Computed values

DFT-LDA run on layered hexagonal GaN doped with 16.7 cat% In, held flat, epitaxially strained to the (0001) plane of the wurtzite phase at -2% biaxial strain, single Ga40In8N48 SQS (remark: not checked against measurements) finished: unit-cell parameter a = 3.146 Å, c-axis lattice parameter = 5.586 Å
r2SCAN+rVV10//rev-vdW-DF2 run on CHCHCCHO* → CHCHCCO* + H* on Ir(100) (remark: not checked against measurements) finished: ΔrE for separately adsorbed species = 0.16 eV
HSE06 on r2SCAN geometries run on amorphous In-Ga oxide (In:Ga = 1:2), O atom (bonded to 1 In and 2 Ga; 2.79 Å from the defect) at an O vacancy holding one H (charge -1; as H on metal; the missing O was bonded to 2 In and 1 Ga; nearest metals Ga at 1.6 Å, In at 2.4 Å, In at 2.5 Å, Ga at 3.2 Å and Ga at 3.4 Å) (remark: such values missed their lab check; a learned potential made the glass; metals trap two of the electrons, and in HSE06 such forms are almost never as stable as charge +1; includes a lasting rearrangement of the glass) finished: ¹⁷O quadrupole coupling C_Q (eQV_zz/h) = 5.36 MHz
r2SCAN+rVV10//rev-vdW-DF2 run on atomic H on Si-terminated Mo3Si(110) with 11.8 Si per nm² preadsorbed, 1.35 nm² surface supercell (remark: the same calculation in rev-vdW-DF2 missed its lab check on clean surfaces; the surface itself rearranges) finished: E_f [reference species: H2(g)] = -0.42 eV, change in E_ads with respect to the pristine surface (positive = less strongly bound) = -0.28 eV
r2SCAN+rVV10//rev-vdW-DF2 run on RuF5 adsorbed on Ru/Si-terminated CsCl-type RuSi(110) precovered with 6.2 Cl per nm², 0.97 nm² cell (remark: the search may have missed a lower arrangement of the layer; a rough estimate, and no saddle) finished: penetration barrier through the adlayer, relative to the gas-phase molecule = 0.40 eV
DD-PBE0 on HSE06 geometries run on zinc blende GaAs, gallium–zinc complex (Ga(As)–Zn(Ga)), charge 0, spin 1/2, about Cs symmetry, nucleus: As with 4 Ga at 2.45 to 2.46 Å, 8.03 Å from the atom with the most spin, mean of 2 alike (remark: probably depends on the cell's size) finished: N↑ − N↓ in the atom's Voronoi cell = 0.022 electrons
r2SCAN+rVV10 run on a free-standing (-101) film of 8 cation layers cut from monoclinic (P21/c) HfO2, with 3 NH3 taken up on each face per 35 Å² cell (remark: not checked against measurements) finished: average bond length in cation layer 1 from the surface (averaged over both surfaces) = 2.130 Å, average bond length in cation layer 2 from the surface (averaged over both surfaces) = 2.128 Å, average bond length in cation layer 3 from the surface (averaged over both surfaces) = 2.126 Å, average bond length in cation layer 4 from the surface (averaged over both surfaces) = 2.125 Å
harmonic transition-state theory on rev-vdW-DF2 run on the reaction PtCl2(CO)2* → PtCl2(CO)* + CO* on Si-terminated PtSi(011) (axes b < a < c) precovered with 17.7 Pt per nm², 1.58 nm² cell (remark: this method missed its lab check on clean surfaces' barriers; the surface itself rearranges; an adsorbed state may be short-lived; may be too fast, as any rise to the separated fragments isn't counted) finished: log10 kf(200 °C) in s⁻¹ = 12.6, log10 kf(300 °C) in s⁻¹ = 12.6, log10 kf(400 °C) in s⁻¹ = 12.7